## Pt1 S1 Se3 Zr1 (Pm, #6), S_Se^0 (site 3 of 3), 24-atom supercell, elemental reference states
vdW-DF-cx results
remark: doubtful: it includes the strain energy of another functional's geometry
energy of formation: -0.40 eV

## Ca2 Mn1 O6 Sb1 (C2/m, #12), V_O^0 (3-fold site), 40-atom supercell, elemental reference states
r2SCAN meta-GGA results
remark: not the ground state
energy of formation: 3.58 eV

## Hf1 N6 Nb1 Ti4 (Pm, #6), B_i^0, 24-atom supercell, elemental reference states
PET-MAD-S 1.6 (machine-learned potential) results
energy of formation: 5.62 eV

## In3GaTeS3 (Pm), neutral In-on-Ga antisite, 32-atom cell, from the pure elements
MACE-MPA-0 (machine-learned potential) results
remark: doubtful: it relaxed to a cell whose proportions differ from the given one's by over 8%
energy of formation: 0.02 eV

## Cu1 K2 P1 (Cmcm, #63), V_Cu^0, 32-atom supercell, elemental reference states
r2SCAN meta-GGA results
energy of formation: 1.38 eV

## Al4 Cu1 Mo1 (I4/mmm, #139), V_Cu^0, 24-atom supercell, elemental reference states
DFT-LDA results
energy of formation: 1.25 eV

## Al1 As4 Ga6 Sb3 (Cm, #8), Al_Sb^0 (site 2 of 3), 42-atom supercell, elemental reference states
PET-OMat-S (machine-learned potential) results
energy of formation: 1.22 eV

## Ce1 O1 (Fm-3m, #225), V_Ce^0, 32-atom supercell, Ce-rich conditions
HSE06 hybrid DFT results
remark: doubtful: it includes the strain energy of another functional's geometry
energy of formation: 2.31 eV

## Cu2 Mg1 Sn1 Te4 (P-42m, #111), Te_Sn^0, 32-atom supercell, elemental reference states
DFT (PBEsol) results
energy of formation: 1.33 eV

## Al1 Ga2 Sb3 (Pmm2, #25), Al_Ga^0 (site 2 of 3), 24-atom supercell, elemental reference states
r2SCAN+D3(BJ) results
remark: doubtful: it includes the strain energy of another functional's geometry
energy of formation: -0.04 eV

## Bi2 Ca1 P2 Pt7 (I4/mmm, #139), Ca_Bi^0, 24-atom supercell, elemental reference states
HSE06 hybrid DFT results
remark: doubtful: it includes the strain energy of another functional's geometry
energy of formation: -1.64 eV

## Cd3 Hg2 Te6 Zn1 (Pm, #6), Cd_Te^0 (site 1 of 6), 24-atom supercell, elemental reference states
SCAN+rVV10 results
remark: doubtful: it includes the strain energy of another functional's geometry
energy of formation: 2.09 eV

## Ge1 Ni2 Sr1 (P6_3/mmc, #194), Ni_Ge^0, 32-atom supercell, elemental reference states
BEEF-vdW results
remark: doubtful: it includes the strain energy of another functional's geometry
energy of formation: 1.29 eV

## Nb1 S7 Se1 W3 (P3m1, #156), V_W^0 (site 1 of 3), 36-atom supercell, elemental reference states
vdW-DF-cx results
remark: doubtful: it includes the strain energy of another functional's geometry
energy of formation: 5.19 eV

## MgHf3Pd4 (P4/mmm), neutral N interstitial, 32-atom cell, from the pure elements
r2SCAN meta-GGA results
remark: doubtful
energy of formation: -1.92 eV

## Ir1 Pt1 Si2 Zr2 (Pmn2_1, #31), Pt_Si^0 (next to 3 Ir, 1 Pt and 5 Zr), 24-atom supercell, elemental reference states
DFT (PBEsol) results
energy of formation: 1.81 eV

## InAlPAs (I212121), neutral F interstitial, 32-atom cell, from the pure elements
WC results
remark: doubtful: it includes the strain energy of another functional's geometry
energy of formation: -2.41 eV

## Au3 Y4 Zn1 (Pmm2, #25), V_Zn^0, 32-atom supercell, elemental reference states
PET-OMat-S (machine-learned potential) results
energy of formation: 1.16 eV

## Ga1 Pt12 Y3 (P4/mmm, #123), V_Pt^0 (site 5 of 5), 32-atom supercell, elemental reference states
r2SCAN meta-GGA results
energy of formation: 1.13 eV

## Ba2 O6 Ru1 Ti1 (P4/mmm, #123), Ti_Ru^0, 40-atom supercell, elemental reference states
DFT (PBEsol) results
energy of formation: -6.71 eV

## Mo3 Se8 Ti1 (Pmm2, #25), V_Se^0 (site 3 of 4), 48-atom supercell, elemental reference states
HSE06 hybrid DFT results
remark: doubtful: it includes the strain energy of another functional's geometry
energy of formation: 3.20 eV

## Ge3BiGaTe6 (Cm), neutral Cu interstitial, 33-atom cell, from the pure elements
DFT-LDA results
energy of formation: 0.50 eV

## Ge3 Ir4 La2 Zn1 (P-4m2, #115), V_La^0, 30-atom supercell, elemental reference states
PET-OMAD-S (machine-learned potential) results
energy of formation: 4.25 eV

## Hf1 O8 Sn1 Zn4 (P2/m, #10), V_O^0 (next to 2 Hf and 2 Zn), 28-atom supercell, elemental reference states
r2SCAN+rVV10 results
energy of formation: 5.69 eV